CCSD(T)//ωB97X-D3(BJ) run on gaseous RuBr2(CO), name: dibromo(carbonyl)ruthenium (remark: not checked against measurements; a ground state's spin is unsure) finished: adiabatic ionization energy = 8.99 eV
HISS run on InGaZnO4 [P2/m], S on O's site, with its cations ordered, on the O site with 1 Ga + 3 In neighbours at a mean 2.15 Å, net spin 1 μB at charge +5 and 0 μB at charge +4, in a metastable form at charge +4 (remark: it has rearranged away from the named sites; one charge is never the lowest (negative U); an unsure charge correction; such values missed their lab check) finished: emission bandwidth at 0 K for electron capture by a center of charge +5 = 0.69 eV
LAK on r2SCAN geometries run on amorphous oxide of In and Zn in the atomic ratio 1:1, Zn atom (bonded to 4 O; 3.02 Å from the defect) at an O vacancy (charge 0; the missing O was bonded to 1 In and 3 Zn; nearest metals Zn at 1.4 Å, Zn at 1.8 Å, Zn at 1.9 Å, In at 2.3 Å and Zn at 3.0 Å) (remark: such values missed their lab check; a learned potential made the glass) finished: QCC C_Q for Zn-67 = 23.2 MHz
r2SCAN+rVV10 run on an antiparallel bilayer of HfSe2 in AbC AcB stacking, sites lettered from the bottom, anions in capitals, doped by two symmetric gates, carriers at 300 K, atoms held fixed (remark: not checked against measurements; rough if the carriers fill a light pocket) finished: Fermi level position with respect to the VBM for 3×10¹³ holes/cm² = -108 meV, Fermi level position with respect to the VBM for 1×10¹³ holes/cm² = -36 meV, Fermi level position with respect to the VBM for 0.3×10¹³ holes/cm² = 14 meV, EF − EC at n = 0.3×10¹³ cm⁻² = -58 meV, EF − EC at n = 1×10¹³ cm⁻² = -28 meV, EF − EC at n = 3×10¹³ cm⁻² = 7 meV
r2SCAN run on α-Al2O3 [R-3c, no. 167], gallium at the aluminum position, net spin 0 μB at charge 0 and 1 μB at charge -1 (remark: one charge is never the lowest (negative U); from an extrapolated curve; such barriers missed their lab check, and real ones can be far lower) finished: classical electron trapping barrier from configuration-coordinate potential energy curves, defect charge 0 before capture = 0.33 eV, Marcus-theory energy barrier to electron capture, initial charge 0 = 0.35 eV
ωB97M-V/SMD//B3LYP-D4 run on transition state in the aqueous cleavage of the Ti-O bond of Ti(OH)2F-OTi(OH)3 (a cluster model of TiO2) by acid hydrolysis with H3O⁺, 3 further explicit waters, etchant at 1 mol/L, hydrolysis; at this point: Ti-O breaks finished: IAO atomic charge at the Ti centre = 1.56 e, leaving-oxygen IAO charge = -0.75 e
RPBE + transition-state theory with r2SCAN vibrations run on Ru adatom on Ru/Si-terminated Pnma Ru2Si(010), ideal cut (remark: the same calculation in r2SCAN missed its lab check on pure metals' adatoms; its lowest form is Ru on Si's site plus Si adatom; this ideal face wouldn't be stable in equilibrium) finished: lg D_defect (D in cm²/s, 300 °C, along [100]) = -7.9, common logarithm of the surface mass-transport product δD (cm³/s) for diffusion along [100] in stoichiometric material at 100 °C = -34.3, common logarithm of the surface mass-transport product δD (cm³/s) for diffusion along [100] in stoichiometric material at 300 °C = -26.0, common logarithm of the surface mass-transport product δD (cm³/s) for diffusion along [100] in stoichiometric material at 400 °C = -23.7
r2SCAN+rVV10 run on Hf-substituted wurtzite AlN (cation-site fraction 6.25%) with compensating cation vacancies (cation-site fraction 2.08%), (0001) film at +1% biaxial strain, one quasi-random Al44Hf3N48 cell (remark: not checked against measurements) finished: cell parameter a = 3.170 angstrom, lattice constant c = 4.960 angstrom
ωB97M-V/SMD//B3LYP-D4 run on Int2 (WO2(OH)-OWO2OH + HCl, W–O cleavage, WO3 cluster model, aq.), 3 further explicit waters, etchant at 1 mol/L, its parts already together, a path on which the metal first binds the new group; at this point: with the bond whole and a new group other than water on the metal finished: WBI of the W–O bond to the leaving group = 0.25, IAO atomic charge at the W centre = 1.95 e, leaving-oxygen IAO charge = -0.84 e, WBI(W–Cl, new bond) = 0.63
r2SCAN ΔSCF run on diamond-cubic Ge [Fd-3m], Tc on Ge's site, at the measured lattice, charge -1, atom: Ge with 1 Tc at 2.38 Å and 3 Ge at 2.46 Å, 2.4 Å from the defect (remark: such values missed their lab check; one k-point can split like atoms by about 0.3 eV) finished: Ge 2p binding energy shift with respect to the pristine bulk = -0.76 eV, initial-state component of the germanium 2p XPS chemical shift, referenced to the defect-free host = -0.73 eV, core-hole screening component of the germanium 2p XPS chemical shift vs. the defect-free crystal = -0.03 eV
RPBE//r2SCAN+rVV10 run on initially clean m-HfO2(-111) with an adsorbed HCl density of 10.7 × 10¹⁴ cm⁻², removal of one surface atom as H2O(g), 1.31 nm² cell (remark: not checked against measurements; a rebuilt layer, which a real surface needn't reach; an upper bound) finished: energy required for removal at the least strongly held site found, any ligands being taken from the surface = 0.55 eV
ωB97X-D3(BJ) run on gaseous VO(OH)2⁺, singlet, cation of: dihydroxooxovanadium finished: q_Hirshfeld(V) = 1.04 e, Hirshfeld charge on the terminal O atom bonded to the central V = -0.15 e, q_Hirshfeld per OH ligand = 0.05 e